| formula | symmetry | theory | result |
|---|---|---|---|
| strontium bismuth nitride Sr₃BiN | No. 221 | AMSET without the carriers' screening of phonons (r2SCAN's bands fitted to HSE06's, with spin-orbit coupling) | mobility of holes at 600 K by AMSET 61 cm²/(V s); peak power factor with holes at 600 K by AMSET 4.6 μW/(cm K²); Seebeck coefficient with 10¹⁹ holes per cm³ at 600 K by AMSET 219 μV/K; peak figure of merit with holes at 600 K for an assumed lattice 0.23; mobility of holes at 600 K by AMSET along the second-best axis 61 cm²/(V s); rate at which polar phonons scatter holes in the pure crystal at 600 K 130.2 per ps |
| MgMoO₄·H₂O | No. 2 | DFT-r2SCAN | net moment 0.00 μB per atom |
| iridium tin antimonide Ir₂SnSb | No. 187 | r2SCAN+rVV10 | bulk modulus 184 GPa |
| barium ruthenium tantalum oxide Ba₃Ru₂TaO₉ | No. 194 | DFT-r2SCAN | lowest plasma frequency of any direction 0.67 eV; highest plasma frequency of any direction 0.80 eV; plasma frequency along a 0.80 eV; plasma frequency along b 0.80 eV; plasma frequency along c 0.67 eV; root-mean-square Fermi velocity 1.14 10⁵ m/s |